Simulation summary

LAK with a full core hole on r2SCAN geometries gives a hydroxyl's O at interstitial H (charge +1) in reduced-density amorphous InGaZnO4 (ρ = 5.53 g cm⁻³) (remark: such values missed their lab check; a learned potential made the glass; some sites aren't minima in HSE06; some sites include a lasting rearrangement of the glass) a normalized first moment of the O K-edge XAS over 528–548 eV (1 eV broadening, energy axis aligned to the experimental ZnO peak, highest of 37 sites) of 539.78 eV, a 1σ(E_centroid) for O K-edge XAS over 37 sites of 0.23 eV, a centre of gravity of the oxygen K-edge absorption spectrum in the range 528–548 eV (broadened by 1 eV, calibrated to the experimental ZnO peak), mean for the 7 sites with 1 Ga and 2 Zn nearest neighbours of 539.31 eV, an O K-edge NEXAFS centroid position (528 to 548 eV, broadened by 1 eV, energy axis calibrated on the experimental ZnO peak, mean of the 6 absorbing sites with a first coordination shell of 2 In) of 539.18 eV, a centre of gravity of the oxygen K-edge absorption spectrum in the range 528–548 eV (broadened by 1 eV, calibrated to the experimental ZnO peak), mean for the 5 sites with 2 In and 1 Zn nearest neighbours of 539.28 eV and an O K-edge NEXAFS centroid position (528 to 548 eV, broadened by 1 eV, energy axis calibrated on the experimental ZnO peak, mean of the 3 absorbing sites with a first coordination shell of 3 In) of 539.41 eV.

RPBE//rev-vdW-DF2 gives the surface reaction SiHCl3* → SiHCl2* + Cl* on silicon-terminated NiSi2(111) precovered with 1.7 PF3/nm² (in-plane cell area 1.15 nm²) (remark: DFT didn't follow the whole path; it binds differently on the clean surface) a change in apparent activation energy relative to the clean surface, both measured from the gas phase of -0.13 eV.

transition-state theory on rev-vdW-DF2//r2SCAN+rVV10 gives the etch step (*Ge)GeHCl2 + H2O(g) → *GeH + GeHCl2(OH)(g) (H2O breaking the last Ge-Ge back bond) on hydrogen-terminated germanium (111) with one Ge-H bond per top-layer atom (simulation cell of 1.25 nm²) (remark: r2SCAN+rVV10 missed its lab check on barriers) a log base 10 of the number of barrier crossings per second per open site from the gas at 25 °C and 1 Torr of -23.4, a log base 10 of the number of barrier crossings per second per open site from the gas at 250 °C and 1 Torr of -12.5, a log base 10 of the number of barrier crossings per second per open site from the gas at 600 °C and 1 Torr of -6.6, a log10 of the forward rate constant (s⁻¹) at 25 °C, starting from the adsorbed reactant of -18.1 and a log10 of the forward rate constant (s⁻¹) at 250 °C, starting from the adsorbed reactant of -5.9.

HSE06 predicts that an O vacancy near the interface of amorphous SiO2 on β-Ga2O3(010) (0.4 Å into the amorphous SiO2 from interface 1, at a site bonded to 2 Ga + 1 Si) (remark: one site in one model; shallow levels aren't counted) has a stable charge state at EF = VBM of β-Ga2O3 of 2 e and a stable charge with the Fermi level at the CBM of β-Ga2O3 of 0.00 e.

optB88-vdW//rev-vdW-DF2 predicts that HCOOH(ads) → HCOO(ads) + H(ads) on MeCp-covered Ir(111) (1.9 MeCp/nm²) (in-plane cell area 1.61 nm²) (remark: the same calculation in rev-vdW-DF2 missed its lab check on clean surfaces' barriers; any barrier to entering the layer is left out) has a TS energy vs. gas-phase reactant of -0.52 eV.

RPBE//rev-vdW-DF2 predicts that CH3CH(CH3)OH(ads) → CH3CH(CH3)O(ads) + H(ads) on Ru(0001) with 2.9 nm⁻² of preadsorbed trimethylenemethane (1.02 nm² cell, tmm: trimethylenemethane) has a TS energy vs. gas-phase reactant of 2.37 eV.

r2SCAN predicts that an In atom (bonded to 5 O; to 6 O without the defect; 2.43 Å from the defect) at an O vacancy (charge 0; the missing O was bonded to 3 In and 1 Zn; nearest metals In at 1.8 Å, In at 2.1 Å, Zn at 2.4 Å, In at 2.4 Å and Ga at 2.9 Å) in amorphous oxide with a metal composition of In:Ga:Zn = 3:1:1 (remark: not checked against measurements; a learned potential made the glass; with the core hole its sign may differ) has an In 1s binding energy shift in the initial-state approximation, relative to the In mean in the pristine film of 0.50 eV and an In 1s binding energy shift without final-state effects, relative to the same atom in the absence of the defect of 0.61 eV.

rev-vdW-DF2 gives H* on EtCp-precovered Mo(110) (2.3 EtCp/nm²) (in-plane cell area 1.75 nm²) (remark: this method missed its lab check on clean surfaces) a ΔEf (vs. H2(g)) of -0.71 eV.